Computed values

[DFT (PBEsol)] tetragonal GdAu₂Si₂ [I4/mmm, tetragonal], (100)-oriented surface, t_film = 8.5 Å: magnetic moment = 1.42 μ_B/atom
[DFT (PBEsol)] orthorhombic CoIn₂ [Fddd, orthorhombic], (010)-oriented surface, t_film = 9.4 Å: electron work function = 4.19 eV
[r2SCAN meta-GGA] HfWSi, (100) slab, ~10 Å thick: electron work function = 3.40 eV
[DD-r²SCANH] OsCd2C6N6 [P-31m], neutral Cd vacancy, 30-atom cell: theoretical widest band gap in the vicinity of the Fermi level = 2.519 eV, theoretical gap between the highest occupied and lowest unoccupied levels = 2.052 eV, total spin moment ms of the cell = 2 μ_B, maximum atom-resolved spin moment = 0.521 μ_B
[HSE06 hybrid DFT] GaAl3AsSb3 [Amm2]: theoretical widest band gap in the vicinity of the Fermi level = 0.523 eV, theoretical gap between the highest occupied and lowest unoccupied levels = 0.523 eV
[r2SCAN meta-GGA] rhombohedral Ti₂Mo₂C₃ [R3̄m, rhombohedral], neutral vacancy on the Ti sublattice, periodic cell with 28 atoms: average outward displacement of the defect's nearest neighbors = 0.066 angstrom, max. displacement of host atoms = 0.096 angstrom
[HSE06 hybrid DFT] Sr3Cu2O5 [Immm], (010) surface, 5.9 Å film: theoretical direct gap Eg,dir = 1.270 eV
[AM05] triclinic K₃ReC₄N₄O₂ [P1̄, triclinic], neutral vacancy on the C sublattice (site 2 of 2), 28-atom supercell, elemental reference states (remark: doubtful: it includes the strain energy of another functional's geometry): formation energy = 1.45 eV
[SG4] tetragonal SrMg₂PtGe [I4mm, tetragonal], (100)-oriented surface, t_film = 6.6 Å: DOS within ~0.2 eV of EF = 0.540 states/eV per atom
[r2SCAN meta-GGA] orthorhombic CaYRhGa [Amm2, orthorhombic], (010)-oriented surface, t_film = 6.0 Å: E_surf = 1.05 J m⁻²
[BEEF-vdW] Ti3Pd [Pm-3n], Ta substituting for Ti, 1 in 24 (remark: doubtful: it includes the strain energy of another functional's geometry): substitution energy E_sub = 0.18 eV
[r²SCAN+rVV10] tetragonal Pb₂SSe [I4₁/amd, tetragonal], (001)-oriented surface, t_film = 9.0 Å: electron affinity χ = 3.57 eV